Calculated properties

HfTi2NbSi8 (Amm2) by WC => near-Fermi-level density of states (DOS, window half-width ≈ 0.4 eV) 0.338 states/eV per atom
PtPdNi<sub>2</sub>Ge<sub>4</sub> (platinum palladium nickel germanide) (Pm) by SevenNet-0 (machine-learned potential) => Hill shear modulus 27.02 GPa, polycrystalline Young's modulus (Hill) 75.98 GPa, Poisson's ratio from the Hill-averaged bulk and shear moduli 0.406, polycrystalline longitudinal sound velocity 4.185 km/s, transverse acoustic velocity v<sub>T</sub> in polycrystalline form 1.665 km/s, Debye temperature (elastic) 227.2 K
Na2TaNbO6 (C2) by PBEsol => hole effective mass (harmonic mean over directions) 2.381 m0
In<sub>3</sub>Ag<sub>5</sub>S<sub>4</sub> (indium silver sulfide) (Cm) by PBE (remark: doubtful: it relaxed to a cell whose proportions differ from the given one's by over 8%) => volume per atom 28.2 Å^3/atom
SrAl<sub>2</sub>ZrO<sub>6</sub> (strontium aluminum zirconium oxide) (R32) by PBE0@PBE => calculated direct gap E<sub>g</sub>,dir 6.117 eV
ordered Mg<sub>0.5</sub>Zn<sub>0.5</sub>Te (P-4m2) by LDA (remark: doubtful) => lowest optical-branch frequency at the BZ center (negative for an imaginary mode) 65.40 cm^-1
Ca<sub>2</sub>Mn<sub>2</sub>N (calcium manganese nitride) (P4/mmm) by PBEsol => calculated band gap 0.00 eV
Ca<sub>2</sub>TiMnO<sub>6</sub> (calcium titanium manganese oxide) (P4/mmm) by PET-OMat-S (machine-learned potential) (remark: not the ground state) => volume per atom 11.4 Å^3/atom